DFT results

| compound | case | method | shortest Mo-Ru distance from the solute [Å] | Bader charge of the Mo solute [e] | Hirshfeld magnetic moment of the Mo solute [μB] | Voronoi volume of the Mo solute [Å³] |
|---|---|---|---|---|---|---|
| Mo at the Σ7 (21-30)[0001] symmetric tilt grain boundary in hcp Ru | most stable site, one solute atom per 0.61 nm² | DFT-r2SCAN | 2.64 | 0.82 | 0.00 | 16.6 |